Simulation summary

compound	space group	theory	remark	result
K₃BN₂	I4/mmm	r2SCAN+rVV10	-	density 2.24 g/cm³; energy above competing phases 54 meV/atom; cohesive energy 3.66 eV/atom
CsSnI3	R-3c	r2SCAN+rVV10	-	formation energy -1.0 eV/atom
LuOI (lutetium oxide iodide)	P4/nmm	r2SCAN+rVV10	-	density 7.81 g/cm³; energy above competing phases -92 meV/atom; cohesive energy 5.92 eV/atom
RuOF2	Cmc21	r2SCAN+rVV10	-	formation energy -1.7 eV/atom
LaSbB₂O₆	P1̄	PBE	-	formation energy -2.4 eV/atom
SrLu2BeO5	I4/mcm	r²SCAN	without LO-TO splitting	highest zone-center phonon 714 cm-1
LaOS	Cmce	HSE06	-	bulk modulus in HSE06 93 GPa; shear modulus in HSE06 44 GPa; Young's modulus in HSE06 113 GPa
BaFe₂O₄ (barium monoferrite)	C2	r2SCAN+U	-	formation energy -2.1 eV/atom
HgHf₂Se	P6̄m2	r²SCAN	-	magnetic moment 0.0 μB/atom
Na₂Ga₂O₇B₂	P3̄1c	r²SCAN	-	calculated least direct gap 4.53 eV
Sc₂O(OH)₂Br₂·H₂O	P1̄	r2SCAN+rVV10	-	calculated least direct gap 4.42 eV
PbCaF₄	I4₁/amd	HSE06	-	calculated band gap 6.1 eV